Simulation summary

Compound	Space group	Case	Functional	Remark	Result
cubic Y2O3	-	Y-site vacancy next to Ge replacing Y, charge -1, spin 1/2, on the Y site with 6 O at a mean 2.28 Å and the Y site with 6 O at a mean 2.28 Å, about C1 symmetry, nucleus: O with 4 Y at 2.20 to 2.33 Å, 2.89 Å from the atom with the most spin	hybrid DFT (HSE06)	this charge is never the stable one	oxygen-17 hyperfine interaction tensor eigenvalue closest to zero -1.98 MHz; ¹⁷O principal hyperfine coupling constant (middle by magnitude) -2.06 MHz; ¹⁷O A-tensor eigenvalue of largest magnitude -16.3 MHz; core-polarization contribution to the ¹⁷O isotropic hyperfine coupling constant 3.81 MHz
initially bare anatase TiO2(001), after adsorbing 3.1 HF per nm²	-	1.28 nm² cell	r²SCAN+rVV10	a rebuilt layer, which a real surface needn't reach; the starting surface has a lower form	average Bader charge, before surface modification, on surface O atoms that receive 1 added H -1.10 e; mean Bader charge of surface O bonded to 1 added H, after modification -1.15 e; starting mean length of the surviving O–Ti back bonds at surface O to which 1 added H will be bonded 1.742 Å; mean d(O–Ti) of intact back bonds, post-modification, surface O with 1 added H 1.769 Å
Si	-	substitutional Se atom next to a substitutional Ga atom, charge 0, spin 1/2, about C3v symmetry, nucleus: Ga with 3 Si at 2.38 Å and 1 Se at 2.63 Å, part of the defect, 4.11 Å from the atom with the most spin	PBEsol on HSE06 geometries	probably depends on the cell's size; the isotropic part lacks core polarization	isotropic hf interaction constant a of ⁶⁹Ga 8.85 MHz; ⁶⁹Ga anisotropic hyperfine parameter b (A∥ = a + 2b) 5.92 MHz
a-Al2O3 (7.2 F/nm²)	-	O atom (bonded to H and O; donating an H bond to F) of intact adsorbed H2O2, adsorbed at an areal density of 0.90/nm²	HSE06 ΔSCF on r²SCAN+rVV10 geometries	not checked against measurements; one small patch, and a learned potential made the glass; the surface is metastable, as it has a lower form; a bond of the surface opens; less sure, as electrons probably drifted into a level that the hole pulls down	O 1s BE shift (ref. O bound to H and O in H2O2 gas) 0.43 eV
reaction Al(acac)Cl* → AlCl* + acac* on Al/Cu-terminated θ-CuAl2(101)	-	acac: acetylacetonate	harmonic transition-state theory on rev-vdW-DF2	this method missed its lab check on barriers; DFT didn't follow the whole path	log10(k_f/s⁻¹) at 200 °C 2.4; log10(k_f/s⁻¹) at 300 °C 4.6; log10(k_f/s⁻¹) at 400 °C 6.1; log₁₀(k_−1/s⁻¹), reverse step, per site with θ = 1 for each reacting adsorbate, T = 300 °C 9.0
amorphous Ta2O5 capacitor with TiN(001) electrodes and 5.2 excess O atoms per nm²	-	Al on Ti's site (0.3 Å outside the electrode's outer plane; nearest its centre are Al at 0.0 Å, O at 1.8 Å and N at 2.1 Å) in a stack	PBEsol on r²SCAN geometries	atoms' shifts narrowly missed their lab check; one small model of the interface	defect-induced Ti 2p BE shift in the initial-state approximation (one atom, 3.1 Å from the defect center) 0.03 eV; initial-state contribution to the defect-induced Ti 2p binding-energy shift ΔE_B, averaged over 4 atoms at a distance of 3.2 Å from the defect center 0.00 eV; defect-induced O 1s BE shift in the initial-state approximation (one atom, 3.3 Å from the defect center) -0.12 eV; defect-induced Ta 4f BE shift in the initial-state approximation (one atom, 3.5 Å from the defect center) -0.21 eV
amorphous HfO2 film on amorphous InGaZn4O7	-	O atom (bonded to 1 H at 0.99 Å, 1 Zn at 2.01 Å and 1 In at 2.10 Å; bonded to the added H; 5.0 Å into the amorphous InGaZn4O7 from the interface) at Hf on Zn's site with added H (charge +3; 3.5 Å into the amorphous InGaZn4O7 from the interface) in a stack	PBEsol ΔSCF on HSE06 geometries	atoms' shifts narrowly missed their lab check; one small model of the interface; includes a wider rearrangement of the stack	E_B(O 1s, with defect) − E_B(O 1s, same atom without defect) 1.27 eV; O 1s core-level shift in the initial-state approximation, with respect to the same atom in the absence of the defect 0.60 eV; core-hole screening contribution to the O 1s shift with respect to the same atom in the absence of the defect 0.67 eV
near-interface C vacancy at nitrided SiO2 on the polar faces of 4H-SiC	-	5.8 Å into the 4H-SiC from interface 2, the C face, (000-1), of 4H-SiC against nitrided SiO2, at a site bonded to 4 Si	hybrid DFT (HSE06)	one site in one model; this method missed its lab check	(+1/0) charge transition level above the a-SiO2 VBM 3.99 eV; E_CBM(a-SiO2) − ε(+1/0) 3.49 eV; E(0/-2) − E_V in terms of the 4H-SiC valence band edge 2.79 eV; 0/-2 defect level measured down from the conduction-band bottom of 4H-SiC 0.35 eV; (0/-2) charge transition level above the a-SiO2 VBM 5.12 eV; E_CBM(a-SiO2) − ε(0/-2) 2.35 eV
SiH3Cl* dissociation into SiH3* and Cl* on the Si-terminated (112) surface of tetragonal WSi2 with 18.5 preadsorbed W atoms per nm²	-	supercell area of 1.24 nm²	optB88-vdW//rev-vdW-DF2	the same calculation in rev-vdW-DF2 missed its lab check on clean surfaces' barriers; the layer is metastable; no saddle, as the path falls straight to the products; a reactant or product has no intact minimum	maximum energy along the proposed reaction path, relative to the gas-phase reactant -3.17 eV
monoclinic Ga2O3	-	Zr replacing Ga next to Li replacing Ga, lowest-energy configuration for each charge state	hybrid DFT (HSE06)	the supercell may bias an open shell's anisotropy; not checked against measurements	lowest eigenvalue of the elastic dipole tensor in charge state 0 (positive for lattice expansion) 5.7 eV; second-largest principal component of the elastic dipole tensor for charge state 0 (positive if the defect expands the lattice) 11.1 eV; largest eigenvalue of the defect force-dipole tensor at charge 0 (positive when the defect expands the lattice) 11.8 eV
gaseous Cr(C6H6)(CO)3	-	name: (benzene)tricarbonylchromium	ωB97M-V//ωB97X-D3(BJ)	the ion is at best metastable	C 2p weight in the excess-electron MO of the relaxed anion 75 %; Cr 3d weight in the excess-electron MO of the relaxed anion 16 %; excess-electron MO fraction outside the free atoms' occupied AO shells (optimized anion) 5 %; root-mean-square orbital radius r_rms of the excess electron (relaxed anion) 2.0 Å
orthorhombic Mo2C	Pbcn	uniaxial tension along [100] in the ζ-Fe2N-type cell (a < c < b), remaining stress components fully relaxed	DFT (r2SCAN)	-	transverse strain perpendicular to the loading direction and to [010] at 13.8% tensile strain -3.7 %; transverse strain perpendicular to the loading direction and to [010] at 15% tensile strain -3.3 %; transverse strain perpendicular to the loading direction and to [010] at 15.3% tensile strain -2.5 %; transverse strain perpendicular to the loading direction and to [010] at 15.6% tensile strain -2.0 %; transverse strain perpendicular to the loading direction and to [010] at 16.2% tensile strain -1.9 %; transverse strain perpendicular to the loading direction and to [010] at 17.5% tensile strain -1.8 %
N2O adsorbed on Rh(111) precovered with hexafluoroacetylacetonate at 1.3 per nm²	-	1.57 nm² cell, hfac: hexafluoroacetylacetonate	r²SCAN+rVV10//rev-vdW-DF2	the same calculation in rev-vdW-DF2 missed its lab check on clean surfaces; the slab's lower magnetic state isn't used; the clean surface's cell may differ in width	adsorption energy difference from the bare surface (positive if weaker) 0.12 eV
a-InGaO (In:Ga = 2:1)	-	Ga atom (bonded to 5 O; 3.08 Å from the defect) at an O vacancy (charge +2; the missing O was bonded to 3 Ga; nearest metals Ga at 2.2 Å, Ga at 2.5 Å, Ga at 2.6 Å, Ga at 2.8 Å and Ga at 3.1 Å)	DFT (r2SCAN)	not checked against measurements; a learned potential made the glass; the structure isn't a minimum in HSE06; without the cell's charged background, about 0.2 eV higher per unit of positive charge; with the core hole its sign may differ	initial-state chemical shift of the Ga 1s binding energy from its mean in the defect-free film 0.08 eV; initial-state contribution to the Ga 1s binding energy shift, referenced to the same atom with no defect present 0.09 eV
SiO2/Si(110)	-	Si atom (bonded to 4 O at 1.59 to 1.63 Å; bonded to the added O; 4.3 Å into the amorphous SiO2 from the interface) at a Si dangling bond (backed by three O) with added OH (charge 0; 4.5 Å into the amorphous SiO2 from the interface) in a stack	r²SCAN ΔSCF on HSE06 geometries	atoms' shifts narrowly missed their lab check; one small model of the interface; the frozen core made Si's shifts 12% too large in test molecules; includes this model's interface dipole	Si 2p binding energy minus its mean over interior atoms of the silicon without the defect 3.48 eV
amorphous In-Ga-Zn oxide (In:Ga:Zn = 1:1:2)	-	H atom (neighbours Ga at 1.66 Å (which has 4 O), In at 2.17 Å (4 O); nearest O at 2.38 and 2.51 Å) at an O vacancy with one H 2.2 Å away (charge 0; as H on metal; the missing O was bonded to 2 Ga and 1 Zn; the metals nearest to the vacant site are Ga at 1.9 Å, Zn at 2.5 Å, Ga at 2.7 Å, Zn at 3.1 Å and Zn at 3.2 Å)	DFT (r2SCAN)	a learned potential made the glass; this form is never the stable one in HSE06	integrated s spin density within the atom's PAW sphere 0.004 electrons
alpha-quartz SiO2	P3221	S replacing O next to C replacing O, charge +1, spin 1/2, about C1 symmetry, nucleus: Si with 3 O at 1.61 Å and 1 C at 1.86 Å, 1.86 Å from the atom with the most spin	hybrid DFT (HSE06)	-	net spin within the atom's Voronoi cell 0.005 electrons; PAW-sphere s spin population of the atom -0.004 electrons; integrated p spin density inside the atomic PAW sphere -0.006 electrons; d-orbital spin population in the atom's PAW sphere 0.004 electrons
Ni3Al	Pm-3m	antisite disorder, long-range order parameter 0.49, where 1 is ordered and 0 random, begun with parallel moments	r²SCAN on PBEsol geometries	any ferromagnetism of this host is weak, and may not be real; this functional tends to overestimate metals' moments	site-averaged absolute magnetic moment 0.22 μB; largest absolute magnetic moment on any atom 0.81 μB
Si3≡Si• dangling bond near the HfSiO4/Si(001) interface	-	0.5 Å into the Si from interface 2, the lower (001) face of Si against HfSiO4, total charge 0, reaction: Si• + H2O → Si-OH + H	RPBE	one path at one site in one model; the released atom ends up bonded, not free; an end point may not be fully relaxed; more than one step, with one saddle converged; the path dips below its start; not checked against measurements	ΔE‡ (forward) 0.90 eV
aqueous-phase oxidation of Ga(OH)2(H2O)-AsH2 (a model cluster for GaAs) with H2O2 at the Ga-As bond	-	6 additional explicit water molecules, 1 M etchant, stepwise oxidation	r²SCAN-D4/SMD//B3LYP-D4	this method missed its lab check; the metal has fewer neighbors than in many solids, so may react far more easily than its film; the metal may hold too few waters; ωB97M-V's barriers on metals are below measured ones	maximum Gibbs energy rise from the reactants or any minimum to a later transition state at 25 °C 54.7 kJ mol⁻¹; lg(k/s⁻¹) per bond from Eyring theory at 25 °C and c(etchant) = 1 mol/L 3.2
cubic ordered Mg0.75Cd0.25Te	P-43m	Zr replacing Cd, chemically ordered alloy	r²SCAN+rVV10 with HSE06 band edges	-	zero-phonon energy for electron capture at a centre of charge +2 1.64 eV; Franck-Condon shift d_FC for capture of an electron by a center of charge +2 0.26 eV; ⟨ħω⟩ (e⁻ capture, initial q = +2) 26 meV; HR factor S, lower limit (e⁻ capture, charge state +2) 10.0; classical energy barrier to non-radiative electron capture by the defect in charge state +2 1.86 eV; PL FWHM (300 K, electron capture, initial charge +2) 0.28 eV
Ta-substituted 2H-MoTe2 (P63/mmc, 2% of Mo replaced, N_Ta = 2.6×10²⁰ cm⁻³)	-	charge-neutral periodic doped supercell of the layered bulk, at the pristine r2SCAN+rVV10 lattice parameters	r²SCAN on r²SCAN+rVV10 geometries	the same calculation in HSE06 missed its lab check	effect of spin-orbit interaction on the optical effective mass m*_opt (pure host, rigid bands, equal hole count) -10 %
HfSe2 monolayer on a polar single-layer CuInP2Se6 substrate	-	HfSe2 on the polar layer's Cu-bearing face, √3×√3 on 1×1 cells twisted by 30°, polar layer strained to fit with its dipole pointing at the interface	optB86b-vdW	not checked against measurements; sensitive to the choice of valence shells	layer-layer binding energy 22.27 meV/Å²; interlayer spacing d (between the facing atomic planes) 3.120 Å
amorphous InGaZnO4 (cooled at 270 K/ps)	-	O vacancy holding two H (charge 0)	DFT (r2SCAN)	not checked against measurements; a learned potential made the glass; with the core hole its sign may differ; some sites include a lasting rearrangement of the glass	initial-state ΔE_B(O 1s) (mean for the defect's O neighbors within 4 Å, referenced to the same atoms in the defect-free cell, averaged over 8 sites) -0.04 eV; lowest of 8 per-site averages of the initial-state O 1s XPS binding energy shift for oxygen within 4 Å of the defect, with respect to the same atoms in its absence -0.14 eV; initial-state O 1s ⟨E_B(with defect) − E_B(without defect)⟩ over the same O atoms within 4 Å of the defect (maximum of 8 sites) 0.06 eV; 1σ of the initial-state O 1s ΔBE across 8 sites (mean over O within 4 Å of the defect, vs. the same atoms without the defect) 0.09 eV
bare Ir(111)	-	C atom (in C10H9Co2O4; bonded to O and Co; one of 2 alike) of reacted dicobalt hexacarbonyl tert-butylacetylene (split into C10H9Co2O4 (on Ir), 2 × CO (on Ir) and H (on Ir)), coverage 0.63 per nm²	r²SCAN on r²SCAN+rVV10 geometries	other products may be lower	initial-state Bader charge of C (no core hole) 1.01 e; Q_Bader of C (final state, incl. core-hole charge) 0.38 e; adsorbate Bader electron gain in the core-hole state (overstates charge transfer) 0.95
pristine monoclinic ZrO2(-111)	-	surface O atom (bonded to 2 Zr, and to P of the adsorbate; 0.2 Å above the adsorbate-free surface's top heavy atom) beside reacted PCl3 (split into Cl2P (on O and Zr) and Cl (on Zr)), adsorbed at an areal density of 0.75/nm²	r²SCAN ΔSCF on r²SCAN+rVV10 geometries	its lab check passed, but had no case like this; other products may be lower	BE(O 1s) relative to E_vac of the surface prior to adsorption (single-line experimental calibration) 537.27 eV; oxygen 1s core-electron binding energy shift (ΔCEBE) from the same level in the substrate 2.12 eV; initial-state part of BE(O 1s) − BE(substrate O 1s) 1.39 eV; final-state term of ΔE_B(O 1s) relative to the substrate peak 0.73 eV
gaseous Mn(allyl)	-	name: (allyl)manganese	G0W0@ωB97X-D3(BJ)//ωB97X-D3(BJ)	not checked against measurements	binding energy of occupied level 7, counted from the highest, with levels of like energy grouped 12.4 eV; binding energy of occupied level 8, counted from the highest, with levels of like energy grouped 12.5 eV; binding energy of occupied level 9, counted from the highest, with levels of like energy grouped 12.7 eV; binding energy of occupied level 10, counted from the highest, with levels of like energy grouped 13.0 eV; binding energy of occupied level 11, counted from the highest, with levels of like energy grouped 13.4 eV; binding energy of occupied level 12, counted from the highest, with levels of like energy grouped 13.5 eV
HfZrO4	Pc	La on Hf's site next to Ti on Hf's site, polar orthorhombic phase, Hf and Zr in alternate (001) planes, charge 0, spin 1/2, about C1 symmetry, nucleus: Ti with 7 O at 1.86 to 2.40 Å, part of the defect, 2.16 Å from the atom with the most spin	PBEsol on HSE06 geometries	not checked against measurements; a lower, rearranged state exists	⁴⁷Ti quadrupolar coupling constant 37.8 MHz
the reaction Ti(CH3)Cl3* + Si* → Ti(CH3)Cl2* + SiCl* on Si/Ti-terminated C54-TiSi2(131) (axes a < b < c)	-	-	harmonic transition-state theory on optB88-vdW//rev-vdW-DF2	the same calculation in rev-vdW-DF2 missed its lab check on barriers; the barrier may be too low, as DFT didn't follow the whole path	log₁₀(k_1/s⁻¹), forward step, per site with θ = 1 for each adsorbed reactant, T = 200 °C 3.7; log₁₀(k_1/s⁻¹), forward step, per site with θ = 1 for each adsorbed reactant, T = 300 °C 5.5; log₁₀(k_1/s⁻¹), forward step, per site with θ = 1 for each adsorbed reactant, T = 400 °C 6.7; log₁₀(k_−1/s⁻¹), reverse step, per site with θ = 1 for each reacting adsorbate, T = 300 °C 5.0
the gas-phase protolysis ReF6 + H2O2 → Re(OOH)F5 + HF	-	-	PBE0-D3(BJ)//ωB97X-D3(BJ)	the same calculation in ωB97M-V missed its lab check on activation energies; strong spin-orbit coupling is left out	ΔH‡(298 K) relative to separated reactants on the doublet surface 52.2 kJ mol⁻¹
aqueous conversion of [Mg(C2H5O7P2)(H2O)4]⁻ (octahedral, singlet, ligand bound by 2 phosphoryl O, protonated at alcohol O and phosphoryl O) to [Mg(C2H5O7P2)(H2O)4]⁻ (octahedral, singlet, ligand bound by 1 alcohol OH and 1 phosphoryl O, protonated at coordinated alcohol O and phosphoryl O)	-	ligand, in any protonation state: 1-hydroxyethane-1,1-diphosphonate	LC-ωPBE-D3(BJ)/SMD//B3LYP-D4 with no outer waters	not checked against measurements	standard free energy change ΔG° at 25 °C 7.7 kJ mol⁻¹
rutile SnO2	P42/mnm	Al on Sn's site next to N on O's site, charge -1, spin 1/2, about C2v symmetry, nucleus: O with 3 Sn at 2.05 to 2.07 Å, 3.22 Å from the atom with the most spin, mean of 2 alike	hybrid DFT (HSE06)	-	oxygen-17 hyperfine interaction tensor eigenvalue closest to zero 2.23 MHz; ¹⁷O principal hyperfine coupling constant (middle by magnitude) 2.36 MHz; ¹⁷O A-tensor eigenvalue of largest magnitude 3.25 MHz; core-polarization contribution to the ¹⁷O isotropic hyperfine coupling constant -0.39 MHz